First-principles data

According to DFT-PBEsol, MgTa2S6 [C2/m] has a crystallographic density Dx of 4.265 g/cm^3, a mean nearest-neighbour distance of 2.292 Å, a unit-cell parameter a of 11.91 Å, a length of lattice vector b of 4.458 Å, a unit-cell edge length c of 8.648 Å and a lattice parameter β (conventional cell) of 101.1 °.

According to revM06, BaPbZnO2Br2 [Cm] has a calculated band gap Eg of 5.65 eV.